DFT results

We ran HSE06 hybrid DFT on NaZn<sub>5</sub>S<sub>5</sub>I (Pca2<sub>1</sub>, orthorhombic) and found that its calculated band gap is 3.6 eV.
We ran HSE06 hybrid DFT on Li<sub>7</sub>VAs<sub>4</sub> (C2/c, monoclinic) and found that its calculated band gap is 1.7 eV.
When tin(II) telluride (SnTe) (P2<sub>1</sub>3, cubic) is calculated with HSE06 hybrid DFT, the calculated band gap is 1.2 eV. In experiments on SnTe (phase not stated), the band gap is 0.3 eV (8e+20 carriers per cm³, 4.2 K, p-type, tunnelling).
When Sr2CrRuO8 (I-4m2) is calculated with r2SCAN meta-GGA, the calculated band gap is 1.1 eV.
When strontium hexagallate (SrGa<sub>12</sub>O<sub>19</sub>) (P6<sub>3</sub>mc, hexagonal) is calculated with HSE06 hybrid DFT, the calculated band gap is 4.0 eV.
When aluminum tetraoxycarbide (Al<sub>4</sub>CO<sub>4</sub>) (Cmc2<sub>1</sub>, orthorhombic) is calculated with HSE06 hybrid DFT, the calculated band gap is 5.2 eV.
When Al3NbO4(PO4)2 (P2/c) is calculated with DD-r2SCANH with spin-orbit coupling, the calculated band gap is 9.4 eV.
We ran HSE06 hybrid DFT on Gd<sub>3</sub>ZrO<sub>5</sub>N (Cmc2<sub>1</sub>, orthorhombic) and found that its calculated band gap is 3.0 eV.
We ran HSE06 hybrid DFT on Si<sub>7</sub>Se<sub>4</sub>S<sub>10</sub> (Ibam, orthorhombic) and found that its calculated band gap is 3.1 eV.
When ThNH (R-3m) is calculated with r2SCAN meta-GGA, the calculated band gap is 2.0 eV.
We ran r2SCAN meta-GGA on Be2GaGeSiN5 (P21) and found that its calculated band gap is 4.5 eV.
We ran r2SCAN+rVV10 on CsZr<sub>2</sub>I<sub>5</sub> (P-1, triclinic) and found that its calculated band gap is 0.4 eV.
We ran r2SCAN meta-GGA on KSn<sub>2</sub>Ge<sub>3</sub> (R-3m, rhombohedral) and found that its calculated band gap is 0.0 eV.
When CuZn<sub>2</sub>ScO<sub>4</sub> (P-3m1, trigonal) is calculated with r2SCAN meta-GGA, the calculated band gap is 1.6 eV.
We ran r2SCANh on Mg<sub>12</sub>BeS<sub>13</sub> (R3, rhombohedral) and found that its calculated band gap is 4.8 eV.
When Ta<sub>4</sub>Pd<sub>2</sub>C<sub>3</sub> (P-3m1, trigonal) is calculated with r2SCAN meta-GGA, the calculated band gap is 0.0 eV.
When bismuth selenochloride (BiSeCl) (Pnma, orthorhombic) is calculated with HSE06 hybrid DFT, the calculated band gap is 2.4 eV.
When La<sub>5</sub>O<sub>4</sub>Se<sub>2</sub>F<sub>2</sub> (R-3m, rhombohedral) is calculated with r2SCAN meta-GGA, the calculated band gap is 0.0 eV.
When PbSc<sub>2</sub>Te<sub>4</sub> (R-3m, rhombohedral) is calculated with HSE06+D3, the calculated band gap is 0.8 eV.
We ran r2SCAN meta-GGA on Pd<sub>13</sub>Tl<sub>2</sub> (Fmmm, orthorhombic) and found that its calculated band gap is 0.0 eV.
We ran r2SCAN meta-GGA on MgTiTeO<sub>6</sub> (P321, trigonal) and found that its calculated band gap is 2.9 eV.
When Y<sub>2</sub>Te<sub>2</sub>S (R-3m, rhombohedral) is calculated with HSE06 hybrid DFT, the calculated band gap is 0.9 eV.
When AcSnGe (I4<sub>1</sub>md, tetragonal) is calculated with r2SCAN meta-GGA, the calculated band gap is 0.0 eV.
We ran G0W0 with spin-orbit coupling on Li<sub>2</sub>Ca<sub>2</sub>Sn<sub>2</sub>Te<sub>5</sub> (P-3m1, trigonal) and found that its calculated band gap is 1.2 eV.
When ordered Sb<sub>2</sub>Te<sub>0.5</sub>Se<sub>2.5</sub> (P2<sub>1</sub>/c, monoclinic) is calculated with HSE06 hybrid DFT, the calculated band gap is 1.3 eV.
We ran HSE06 hybrid DFT on Li<sub>3</sub>Cu(SO<sub>4</sub>)<sub>2</sub>·2H<sub>2</sub>O (P1, triclinic) and found that its calculated band gap is 4.3 eV.
When AcMg3Sb3 (R-3) is calculated with G0W0 with spin-orbit coupling, the calculated band gap is 1.4 eV.
We ran r2SCAN meta-GGA on ScTiNiSi<sub>2</sub> (C2/m, monoclinic) and found that its calculated band gap is 0.0 eV.
We ran HSE06 hybrid DFT on BaGeSiO5 (P21/m) and found that its calculated band gap is 5.7 eV.
When ordered Mg<sub>0.2</sub>Cd<sub>0.8</sub>O (R-3m, rhombohedral) is calculated with HSE06 hybrid DFT, the calculated band gap is 1.3 eV.
When La<sub>3</sub>ReO<sub>6</sub>Cl<sub>3</sub> (P6<sub>3</sub>/m, hexagonal) is calculated with HSE06 hybrid DFT, the calculated band gap is 2.4 eV.
When LaNd<sub>2</sub>Ir (Pnma, orthorhombic) is calculated with r2SCAN meta-GGA (remark: 4f levels left out), the calculated band gap is 0.0 eV.